rock-salt PbSe [Fm-3m], (001) surface, 18.6 Å film by r2SCAN => ionization potential 4.7 eV
rhombohedral NaBiSeTe (11-20) [R3m], 8.7 Å film by HSE06 => ionization potential 5.4 eV